DFT results

Compound & Symmetry & System & Functional & Energy relative to the unstrained cell [meV/atom] & Mean in-plane stress, positive in tension [GPa] \\
\hline
wurtzite GaN & P63mc & +3% biaxial strain in the (11-20) plane, other dimensions held & MACE-MPA-0+D3(BJ) (machine-learned potential) & 24.48 & 10.88 \\
SnIn$_{2}$La & P4/mmm & +1.5% biaxial strain in the (110) plane, other dimensions held & MACE-MPA-0 (machine-learned potential) & 4.125 & 1.537 \\